{"compound": "electron-attachment-induced dissociation of gaseous ScS into S⁻ and a neutral scandium atom", "method": "ωB97M-V//ωB97X-D3(BJ)", "remark": "not checked against measurements", "minimum energy thermochemically required for the reaction at 0 K [eV]": 2.44}
{"compound": "reaction SbFBr(g) + e⁻ → SbF(g) + Br⁻(g)", "method": "CCSD(T)//ωB97X-D3(BJ)", "remark": "not checked against measurements", "minimum energy thermochemically required for the reaction at 0 K [eV]": -0.56}
{"compound": "gas-phase dissociative electron attachment e⁻ + AsCl2(NHMe) → AsCl(NHMe) + Cl⁻", "method": "B2GP-PLYP-D3(BJ)//ωB97X-D3(BJ)", "remark": "not checked against measurements", "minimum energy thermochemically required for the reaction at 0 K [eV]": -0.22}
{"compound": "dissociative attachment process e + GeCl2 → Cl + GeCl⁻ in the gas phase", "method": "B2GP-PLYP-D3(BJ)//ωB97X-D3(BJ)", "remark": "not checked against measurements", "minimum energy thermochemically required for the reaction at 0 K [eV]": 2.80}
{"compound": "gas-phase dissociative ionization e⁻ + In(acac) → In⁺ + acac + 2 e⁻", "system": "acac: acetylacetonato", "method": "CCSD(T)//ωB97X-D3(BJ)", "remark": "not checked against measurements", "minimum energy thermochemically required for the reaction at 0 K [eV]": 9.64}
{"compound": "the gas-phase ion-pair formation e⁻ + AlHMe2 → AlMe2⁺ + H⁻ + e⁻", "method": "PBE0-D3(BJ)//ωB97X-D3(BJ)", "remark": "not checked against measurements", "minimum energy thermochemically required for the reaction at 0 K [eV]": 9.02}
{"compound": "gas-phase dissociative ionization e⁻ + B(vinyl)Cl2 → B(vinyl)Cl⁺ + Cl + 2 e⁻", "method": "PBE0-D3(BJ)//ωB97X-D3(BJ)", "remark": "not checked against measurements", "minimum energy thermochemically required for the reaction at 0 K [eV]": 11.88}
{"compound": "gas-phase dissociative ionization e⁻ + InMe2(OSiH3) → InMe(OSiH3) + CH3⁺ + 2 e⁻", "method": "r2SCAN-D4//ωB97X-D3(BJ)", "remark": "not checked against measurements", "minimum energy thermochemically required for the reaction at 0 K [eV]": 12.50}
{"compound": "gas-phase ion-pair formation e⁻ + TaCl4(OPh) → TaCl4⁺ + OPh⁻ + e⁻", "method": "PBE0-D3(BJ)//ωB97X-D3(BJ)", "remark": "not checked against measurements", "minimum energy thermochemically required for the reaction at 0 K [eV]": 8.19}
{"compound": "gas-phase dissociative electron attachment e⁻ + GeH2(NCMe) → GeH(NCMe) + H⁻", "system": "NCMe: acetonitrile", "method": "ωB97M-V//ωB97X-D3(BJ)", "remark": "not checked against measurements", "minimum energy thermochemically required for the reaction at 0 K [eV]": 2.17}
{"compound": "gas-phase dissociative ionization e⁻ + B(CH2tBu)Cl2 → BCl2 + CH2tBu⁺ (rearranged) + 2 e⁻", "method": "r2SCAN-D4//ωB97X-D3(BJ)", "remark": "not checked against measurements", "minimum energy thermochemically required for the reaction at 0 K [eV]": 10.48}
{"compound": "gas-phase dissociative electron attachment e⁻ + Mo(EtCp)(CO)2(NO) → Mo(EtCp)(CO)2 + NO⁻", "method": "PBE0-D3(BJ)//ωB97X-D3(BJ)", "remark": "not checked against measurements", "minimum energy thermochemically required for the reaction at 0 K [eV]": 3.25}